{"compound": "gaseous Si(tBu)F3⁻", "system": "doublet, anion of: (tert-butyl)trifluorosilane", "method": "ωB97X-D3(BJ)", "remark": "the ion is at best metastable", "zero-point energy correction [eV]": 3.515}
{"compound": "hydroxylated α-cristobalite SiO2(101) (single silanols, 4.9 OH/nm²)", "system": "reaction O-H* + Si2Cl6 → O-SiCl3* + SiHCl3 (first ligand exchange; SiCl3 = trichlorosilyl), 1.63 nm² cell", "method": "transition-state theory on r2SCAN+rVV10", "remark": "this method missed its lab check on barriers; a higher saddle may lie on the way", "log_10 k(300 °C) for barrier crossing by the adsorbed reactant (k in s⁻¹)": -1.1, "log_10 k(400 °C) for barrier crossing by the adsorbed reactant (k in s⁻¹)": 0.8}